Calculated properties

According to r²SCAN, a Ga atom (bonded to 5 O; 3.42 Å from the defect) at an O vacancy (charge +2; the missing O was bonded to 3 In and 1 Zn; nearest metals In at 2.2 Å, In at 2.4 Å, Zn at 2.5 Å, In at 2.5 Å and Zn at 3.1 Å) in amorphous-phase InGaZnO₄ (remark: such values missed their lab check; a learned potential made the glass) has a ⁷¹Ga quadrupole coupling constant (C_Q) of -22.7 MHz and a quadrupolar asymmetry parameter ηQ of 0.50.